compound & space group & functional & result \\
\hline
BaMg2Sn2 & P4/nmm, #129 & DFT (r2SCAN) & ħω_p (r²SCAN) 3.07 eV; r2SCAN resistivity of a square wire of width 8 nm at room temperature 71.7 μΩ·cm; electrical resistivity due to phonon scattering at 77 K, calculated with Ziman's formula and the r2SCAN functional 12.13 μΩ·cm; Drude mean free time of electrons at room temperature from the r2SCAN functional 9.6 fs; phonon-limited temperature coefficient of resistivity α (r2SCAN, 300 K) 0.341 % per K; electrical resistivity anisotropy ratio (max/min) 16.20 \\
Sc8TiN6 & R-3, #148 & DFT (r2SCAN) & ħω_p (r²SCAN) 3.06 eV; r2SCAN resistivity of a square wire of width 8 nm at room temperature 34.5 μΩ·cm; electrical resistivity due to phonon scattering at 77 K, calculated with Ziman's formula and the r2SCAN functional 1.41 μΩ·cm; Drude relaxation time at room temperature 18.6 fs; phonon-limited temperature coefficient of resistivity α (r2SCAN, 300 K) 0.471 % per K; ρ_max/ρ_min over crystal directions in r2SCAN 5.55 \\
Pr2Ir3Si5 & Ibam & DFT (r2SCAN) & ħω_p (r²SCAN) 2.47 eV; r2SCAN resistivity of a square wire of width 8 nm at room temperature 85.2 μΩ·cm; electrical resistivity due to phonon scattering at 77 K, calculated with Ziman's formula and the r2SCAN functional 13.85 μΩ·cm; Drude mean free time of electrons at room temperature from the r2SCAN functional 8.8 fs; phonon-limited temperature coefficient of resistivity α (r2SCAN, 300 K) 0.374 % per K; ρ_max/ρ_min over crystal directions in r2SCAN 1.92 \\
Pt7Cu & Fm-3m & the bands' velocities (r2SCAN, with PBEsol's spin-orbit correction) & ħω_p (r²SCAN) 6.12 eV \\
ScNi4In & F-43m, #216 & DFT (r2SCAN) & ħω_p (r²SCAN) 3.55 eV; r2SCAN resistivity of a square wire of width 8 nm at room temperature 35.9 μΩ·cm; electrical resistivity due to phonon scattering at 77 K, calculated with Ziman's formula and the r2SCAN functional 3.46 μΩ·cm; Drude mean free time of electrons at room temperature from the r2SCAN functional 16.5 fs; phonon-limited (1/ρ)(dρ/dT) at room temperature 0.367 % per K; ρ_max/ρ_min over crystal directions in r2SCAN 1.00 \\
V2AlC MAX phase & P63/mmc & DFT (r2SCAN) & ħω_p (r²SCAN) 4.11 eV; r2SCAN resistivity of a square wire of width 8 nm at room temperature 22.0 μΩ·cm; electrical resistivity due to phonon scattering at 77 K, calculated with Ziman's formula and the r2SCAN functional 1.08 μΩ·cm; Drude mean free time of electrons at room temperature from the r2SCAN functional 15.6 fs; phonon-limited temperature coefficient of resistivity α (r2SCAN, 300 K) 0.458 % per K; ρ_max/ρ_min over crystal directions in r2SCAN 4.44 \\
Hf3BN2 & Immm & the bands' velocities (r2SCAN, with PBEsol's spin-orbit correction) & ħω_p (r²SCAN) 5.26 eV \\
Ti2InC MAX phase & - & DFT (r2SCAN) & ħω_p (r²SCAN) 3.62 eV; r2SCAN resistivity of a square wire of width 8 nm at room temperature 18.1 μΩ·cm; electrical resistivity due to phonon scattering at 77 K, calculated with Ziman's formula and the r2SCAN functional 1.03 μΩ·cm; Drude mean free time of electrons at room temperature from the r2SCAN functional 31.7 fs; phonon-limited temperature coefficient of resistivity α (r2SCAN, 300 K) 0.431 % per K; ρ_max/ρ_min over crystal directions in r2SCAN 4.91 \\